HfIr in P4/mmm (with the lattice vectors of NbIr) was studied in HSE06, where its lowest ω_opt(Γ) (< 0 if imaginary) equals 135.2 cm⁻¹.

Within PBEsol, Pb3Mg3Se5Te in P3m1 (with the lattice vectors of Cd3Mg3Se5Te) is found to have a lowest ω_opt(Γ) (< 0 if imaginary) of -37.58 cm⁻¹.